Compound, Symmetry, Case, Functional, Remark, Result
cubic Fe₄SiGe₃, "Im3̄m, No. 229", -, TPSS, -, energy relative to the composition-weighted average of FeSi and FeGe in their Pm3̄m forms 31.21 meV/atom
tetragonal Mg₂SiGeBi₄, "I4̄, No. 82", -, DFT (PBEsol), without LO-TO splitting, ω_max(Γ) 295 cm^-1
tetragonal Pd₅Ag, "P4/mmm, No. 123", -, HSE06 hybrid DFT, -, minimum optical phonon frequency ω_min at the Γ point (imaginary modes negative) 58.23 cm^-1
monoclinic Sn₃Si₂C, "Cm, No. 8", -, PET-OMAD-S (machine-learned potential), -, cell volume per atom 22.3 A^3/atom
tetragonal Ga₅N₂As₃, "I4̄m2, No. 119", -, r2SCAN meta-GGA, -, cell parameter a 3.713 angstrom; unit cell dimension c 25.30 angstrom; calculated density 5.727 g/cm3; average nearest-neighbour interatomic distance 2.224 angstrom
tetragonal NbPd, "P4/mmm, No. 123", -, PET-OMAD-S (machine-learned potential), -, cell volume per atom 15.7 A^3/atom
rhombohedral NiCoO₂, "R3̄m, No. 166", -, HSE06 hybrid DFT, -, computed Eg 0.00 eV
monoclinic Ag₂CdSiSSe₃, "Cm, No. 8", (001)-plane biaxial strain: -1%, DFT (PBEsol), -, cell volume per atom 23.9 A^3/atom